When MoO$_{2}$/MoSi$_{2}$(110) (tetragonal phase, Mo/Si-terminated) is calculated with detailed balance with unit sticking on RPBE//rev-vdW-DF2 (remark: the same calculation in rev-vdW-DF2 missed its lab check on binding energies), the log10 k$_{des}$(200 °C) in s⁻¹ is -26.0, the log10 k$_{des}$(300 °C) in s⁻¹ is -18.4 and the log10 k$_{des}$(400 °C) in s⁻¹ is -13.0.